{"compound": "barium tellurate", "space_group": "I41/a, tetragonal", "method": "DFT-PBEsol", "mean clamped-ion dielectric constant": 3.635, "orientationally averaged refractive index in the long-wavelength limit": 1.907, "extraordinary minus ordinary refractive index": 0.009}
{"compound": "Al4SnSiO10", "space_group": "Amm2, orthorhombic", "method": "SevenNet-0 (machine-learned potential)", "Voigt–Reuss–Hill shear modulus [GPa]": 87.24, "E_Hill [GPa]": 226.2, "largest normal-mode wavenumber at the simulation cell's Brillouin-zone center [cm^-1]": 887.8, "excess enthalpy over a mechanical mixture of Cmcm Al2SiO5 and Cmcm Al2SnO5 [meV atom⁻¹]": 13.74, "isotropic Poisson ratio (VRH)": 0.296, "polycrystalline longitudinal elastic wave velocity vl [km s⁻¹]": 8.529}